DFT results

- wurtzite GaN in P6_3mc, B_Ga–Be_i complex, charge +2, Cs symmetry: PBEsol at r2SCAN's lattice length of the shortest B–N bond at the defect center 1.464 Å, length of the shortest Be–N bond at the defect center 1.655 Å